Computed values

With r²SCAN+rVV10, we obtain for ordered NbS2I0.5Br1.5 [#8] a mass per unit volume of 4.61 g/cm³, a formation energy with respect to competing phases of 149 meV/atom and a cohesive energy per atom of 3.98 eV per atom.
Calculations on AuHg2SbF6 [#148] with DFT (r2SCAN) yield a mass per unit volume of 8.80 g/cm³, a formation energy with respect to competing phases of 49 meV/atom, a cohesive energy per atom of 2.99 eV per atom and a DOS at E_F of 0.07 per eV per atom.
Calculations on InCs2F5 [#123] with DFT (r2SCAN) yield a mass per unit volume of 4.19 g/cm³, a formation energy with respect to competing phases of 19 meV/atom and a cohesive energy per atom of 3.99 eV per atom.
With r²SCAN+rVV10, we obtain for HgCa3O4 [#164] a mass per unit volume of 5.29 g/cm³ and a cohesive energy per atom of 4.96 eV per atom.
With r²SCAN+rVV10, we obtain for TaLi2N2 [#164] a mass per unit volume of 8.09 g/cm³, a formation energy with respect to competing phases of 112 meV/atom, a cohesive energy per atom of 5.28 eV per atom and a DOS at E_F of 0.22 per eV per atom.
With DFT (r2SCAN), we obtain for PbAg2Br4 [#65] a mass per unit volume of 6.10 g/cm³ and a formation energy with respect to competing phases of 27 meV/atom.
Calculations on Ga5Ni [#140] with DFT (r2SCAN) yield a mass per unit volume of 7.16 g/cm³, a cohesive energy per atom of 3.29 eV per atom and a DOS at E_F of 0.21 per eV per atom.
Calculations on PrNi2Si2 [I4/mmm] with DFT (r2SCAN) yield a mass per unit volume of 6.59 g/cm³, a formation energy with respect to competing phases of -40 meV/atom and a DOS at E_F of 0.62 per eV per atom.
Calculations on LiMgCd2 [I4/mmm] with DFT (r2SCAN) yield a mass per unit volume of 5.42 g/cm³, a formation energy with respect to competing phases of 0 meV/atom, a cohesive energy per atom of 1.54 eV per atom and a DOS at E_F of 0.30 per eV per atom.
Calculations on La2Te2S [#36] with r²SCAN+rVV10 yield a mass per unit volume of 5.66 g/cm³, a formation energy with respect to competing phases of 41 meV/atom and a cohesive energy per atom of 5.38 eV per atom.
Calculations on KLiPtS3 [Cmcm] with DFT (r2SCAN) yield a mass per unit volume of 4.70 g/cm³ and a cohesive energy per atom of 3.70 eV per atom.
With DFT (r2SCAN), we obtain for MoBa2O5 [#14] a mass per unit volume of 4.75 g/cm³, a formation energy with respect to competing phases of 70 meV/atom and a cohesive energy per atom of 5.74 eV per atom.
With r²SCAN+rVV10, we obtain for RbH2I2Br [Imm2] a mass per unit volume of 3.60 g/cm³, a formation energy with respect to competing phases of 32 meV/atom and a cohesive energy per atom of 2.31 eV per atom.
Calculations on SnNaN [#186] with DFT (r2SCAN) yield a mass per unit volume of 4.94 g/cm³ and a formation energy with respect to competing phases of 13 meV/atom.
With DFT (PBEsol), we obtain for Au5Ba [#191] a mass per unit volume of 14.52 g/cm³ and a DOS at E_F of 0.46 per eV per atom.
With DFT (PBEsol), we obtain for Th2AuN2 [#139] a mass per unit volume of 11.42 g/cm³ and a DOS at E_F of 0.36 per eV per atom.
Calculations on B6O [R-3m] with DFT (r2SCAN) yield a mass per unit volume of 2.62 g/cm³, a formation energy with respect to competing phases of -41 meV/atom and a cohesive energy per atom of 6.47 eV per atom. When B6O (R-3m) is measured, the density is 2.601 g/cm³.
With DFT (r2SCAN), we obtain for tetragonal CrB [#141] a mass per unit volume of 6.33 g/cm³, a formation energy with respect to competing phases of -66 meV/atom, a cohesive energy per atom of 5.26 eV per atom and a DOS at E_F of 0.47 per eV per atom. As measured, it has a density of 6200 kg/m³ (tetragonal).
With DFT (PBEsol), we obtain for ScAsS [#129] a mass per unit volume of 4.78 g/cm³ and a DOS at E_F of 0.08 per eV per atom.
With DFT (r2SCAN), we obtain for NiLi2AsH [#123] a mass per unit volume of 4.84 g/cm³, a cohesive energy per atom of 3.00 eV per atom and a DOS at E_F of 0.304 per eV per atom.
Calculations on SbSeS [R3m] with DFT (PBEsol) yield a mass per unit volume of 5.39 g/cm³ and a DOS at E_F of 0.43 per eV per atom.
With DFT (r2SCAN), we obtain for h-RuScSi a mass per unit volume of 6.28 g/cm³, a formation energy with respect to competing phases of -89 meV/atom, a cohesive energy per atom of 5.97 eV per atom and a DOS at E_F of 0.21 per eV per atom.
Calculations on ZnMgC [#216] with DFT (r2SCAN) yield a mass per unit volume of 4.67 g/cm³, a formation energy with respect to competing phases of 377 meV/atom and a cohesive energy per atom of 3.30 eV per atom.
With DFT (r2SCAN), we obtain for LuSeO3F [#11] a mass per unit volume of 5.56 g/cm³, a formation energy with respect to competing phases of 2 meV/atom and a cohesive energy per atom of 5.25 eV per atom.
With DFT (r2SCAN), we obtain for TlSbS2 [C2/c] a mass per unit volume of 5.70 g/cm³, a formation energy with respect to competing phases of 18 meV/atom and a cohesive energy per atom of 3.04 eV per atom. Measurements on TlSbS2 (weissbergite, P-1) find a density of 6.1 g/cm³ (X-ray).
Calculations on Mo6Be2C7 [R3m] with DFT (r2SCAN) yield a mass per unit volume of 7.85 g/cm³, a formation energy with respect to competing phases of 17 meV/atom, a cohesive energy per atom of 6.47 eV per atom and a DOS at E_F of 0.20 per eV per atom.
Calculations on Zn3SCl4 [#119] with r²SCAN+D4 yield a mass per unit volume of 3.33 g/cm³ and a formation energy with respect to competing phases of 6 meV/atom.
With DFT (r2SCAN), we obtain for W4Rb2O13 [#3] a mass per unit volume of 6.29 g/cm³, a formation energy with respect to competing phases of 16 meV/atom and a cohesive energy per atom of 6.06 eV per atom.
With r²SCAN+rVV10, we obtain for Ca3MgPt2 [P21/m] a mass per unit volume of 6.32 g/cm³, a formation energy with respect to competing phases of 11 meV/atom, a cohesive energy per atom of 4.24 eV per atom and a DOS at E_F of 0.32 per eV per atom.
Calculations on Cu2Sr2Br [#187] with DFT (r2SCAN) yield a mass per unit volume of 4.66 g/cm³, a formation energy with respect to competing phases of -14 meV/atom, a cohesive energy per atom of 3.33 eV per atom and a DOS at E_F of 0.44 per eV per atom.
With r²SCAN+rVV10, we obtain for Th2N2ClF [P4/nmm] a mass per unit volume of 8.62 g/cm³, a formation energy with respect to competing phases of 5 meV/atom and a cohesive energy per atom of 6.92 eV per atom.
Calculations on MgSb2O6 [#162] with r²SCAN+rVV10 yield a mass per unit volume of 5.82 g/cm³, a formation energy with respect to competing phases of 76 meV/atom and a cohesive energy per atom of 4.67 eV per atom. Experiment gives MgSb2O6 (byströmite, P42/mnm) a density of 5.99 g/cm³ (calculated from X-ray cell).